First-principles data

Compound	Symmetry	Functional	Remark	Result
TiSb2	I4/mcm	PBE	-	total magnetic moment per atom 0.00 μB per atom
MgNi₆Sb	Fm3̄m	r2SCAN	-	highest magnetic moment on any atom 0.25 Bohr magnetons; saturation magnetic polarisation J_s 0.15 T; abs(P(E_F)) 49 %; E(lowest non-FM order) − E(FM) 11 meV per magnetic atom
ZrCl	R3̄m	r²SCAN+rVV10	-	sliding barrier ΔE_slide 1.05 meV Å⁻²
LiPt₂Al	Fm3̄m	r2SCAN	-	average volume per atom 13.3 A^3/atom
Pt₂In₃ (0001) surface	P6₃/mmc	RPBE	-	DFT-RPBE COOH adsorption energy -0.32 eV
Mg₂BeF₆	P3̄1m	r2SCAN	-	total magnetic moment per atom 0.00 μB per atom
Si: silicon with 1 B and 1 C added, in charge state +1, structure 32946a	-	our DFT code (PBEsol)	-	energy relative to the initial configuration 0.21 eV
BaTeO₃ (0 0 1) surface	P2₁/m	r²SCAN+rVV10	-	depth of the valence band maximum below the vacuum level in semilocal DFT 5.23 eV; EA (semi-local DFT) 2.34 eV
beryllium-doped BP with a dopant concentration of 10^19.6 cm⁻³, annealed at 700 °C after growth at 1100 °C, an anion share of 0.5 and a hydrogen partial pressure of 10^−1 bar	-	HSE (25% exact exchange, 33% in cubic BN)	-	acceptor ionization energy 0.0820 eV
ThSnSb₃ (0 0 1) surface	P4/nmm	r²SCAN+rVV10	-	surface energy γ 0.43 J/m2
CaMgF4	I41/a	r2SCAN	-	ΔE_f -4.00 eV/atom
Rh₃SnB	Pm3̄m	r2SCAN	-	D_calc 10.47 g/cm³; atomisation energy per atom 5.55 eV/atom; D(E_F) 0.30 per eV per atom
GaAs, doped with 10^18.5 cm⁻³ C, grown at 1000 °C with anion share 0	-	our DFT code (r²SCAN)	-	log10 of the free hole concentration p in cm⁻³ 18.53; acceptor ionization energy 0.0202 eV; common logarithm of the compensating charge per cubic centimetre 13.07; μ − μ_sat 0.581 eV
nitrogen-doped Cu₂O with a dopant concentration of 10^18 cm⁻³, grown at 700 °C with anion share 1 and a hydrogen partial pressure of 10^0 bar	-	our DFT code (r²SCAN)	hydrogen from H2 or its compound with the anion, whichever gives it the lower chemical potential; in holes, at the solubility limit	log10 of the maximum achievable doping in cm⁻³ 19.39
InP–GaP mixed crystal with 25% GaP and Mg impurities at a density of 10^19.25 cm⁻³ (growth conditions: 725 °C, anion share 1)	-	VASP (PBEsol with hybrid band edges)	in holes, at the solubility limit	log10 of the maximum achievable doping in cm⁻³ 16.68
Mg₂SCl₂	R3̄m	optB86b-vdW	-	E_exf 16.7 meV Å⁻²
+1.5% strained H₃C-Si-CH₂-Si-H dimer structure	-	Quantum ESPRESSO (PBE, equivalent core)	-	left-atom Si 2p BE shift 0.68 eV; Si 2p core-level shift of the right atom 0.45 eV
LaNdPt₂CdSnGe₂	Immm	PBEsol	-	D_calc 10.03 g/cm³; D(E_F) 0.45 per eV per atom
Mg₄Cu₃As₄	P4̄2m	r2SCAN	-	total magnetic moment per atom 0.00 μB per atom
LaGaO₃	Imma	r2SCAN	-	total magnetic moment per atom 0.00 μB per atom
Ti₅AlSb₂ (3 2 1) surface	I4/mcm	r2SCAN	-	WF 4.12 eV
ScNbO4	C2/m	r2SCAN	-	average volume per atom 13.7 A^3/atom
KCu3S2	C2/m	r2SCAN	-	average volume per atom 18.9 A^3/atom
NaSbTeO₆	Imma	r2SCAN	-	ΔE_f -1.43 eV/atom